Calculated properties

Calculations on VMo2Si3C6 (P3m1) with mBEEF yield a density of states N(E) averaged over approximately E$_F$ ± 0.4 eV of 0.298 states/eV per atom.